{"formula": "Eu2InBi5", "sg": "I4/mmm", "xc": "r2SCAN", "remark": "not the ground state", "lowest optical phonon frequency at Γ (imaginary shown as negative) [cm^-1]": 30.01}
{"formula": "HfPt2SSe5", "sg": "P3m1", "xc": "rev-vdW-DF2", "heat of formation [eV atom⁻¹]": -0.70}
{"formula": "W2Ir4CuNi", "sg": "P4/nmm", "case": "+3% biaxial strain in the (001) plane", "xc": "r2SCAN", "near-Fermi-level density of states (DOS, window half-width ≈ 0.4 eV) [states/eV per atom]": 0.594, "mean in-plane stress σ∥ (positive = tensile) [GPa]": 10.17}
{"formula": "V2NiAl2B2", "sg": "Cmmm", "case": "-2% equibiaxial strain in (001)", "xc": "MACE-MPA-0 (machine-learned potential)", "cell volume per atom [A^3/atom]": 10.6}
{"formula": "Sr2RuFeO6", "sg": "C2/m", "xc": "BEEF-vdW", "remark": "doubtful: the result may owe much to the strain of another method's geometry", "net spin moment [Bohr magnetons per atom]": 0.71}
{"formula": "HgZnSe2", "sg": "Cm", "case": "Cm order with 54% unlike pairs", "xc": "PET-OMAD-S (machine-learned potential)", "cell volume per atom [A^3/atom]": 25.4}
{"formula": "Cs2ReF2I4", "sg": "I4/mmm", "xc": "r2SCAN", "remark": "doubtful", "mh* (harmonic average over directions) [mₑ]": 3.437}
{"formula": "brownmillerite Sr2In2O5", "sg": "Ima2", "xc": "HSE06", "calculated band-gap energy [eV]": 2.30}